Calculated properties

With r2SCAN with semicore states, we obtain for an O atom (bonded to 1 In, 1 Ga and 2 Zn at 1.86 to 2.22 Å) in amorphous 1:3:2 indium-gallium-zinc oxide (melt-quench model no. 7, without defects) (remark: such values missed their lab check; a learned potential made the glass) a ¹⁷O C_Q of -3.35 MHz.
With r2SCAN with semicore states, we obtain for an O atom (bonded to 1 In, 1 Ga and 1 Zn at 1.85 to 2.17 Å) in amorphous In-Ga-Zn oxide (In:Ga:Zn = 2:1:2) (defect-free, quenched sample 3) (remark: such values missed their lab check; a learned potential made the glass) a ¹⁷O C_Q of 4.64 MHz.
With HSE06 on r2SCAN geometries, we obtain for an O atom (bonded to 3 Ga; 2.87 Å from the defect) at interstitial H (charge +1; as a hydroxyl; nearest metals Zn at 2.2 Å, Zn at 2.4 Å, In at 2.5 Å, Ga at 2.7 Å and Ga at 2.8 Å) in amorphous InGaZnO4 (remark: such values missed their lab check; a learned potential made the glass) a ¹⁷O C_Q of 3.34 MHz.
Calculations on an O atom (bonded to 3 In and 1 Ga at 2.09 to 2.30 Å) in amorphous 4:1:1 indium-gallium-zinc oxide (melt-quench model no. 1, without defects) with HSE06 on r2SCAN geometries (remark: such values missed their lab check; a learned potential made the glass; the sign means little, as η is near 1) yield a ¹⁷O C_Q of 3.69 MHz.